Computed values

At the GW (G0W0@PBE) level, KNaI2 [R-3m] (-3% biaxial strain in the (0001) plane) shows a calculated smallest direct gap of 5.889 eV.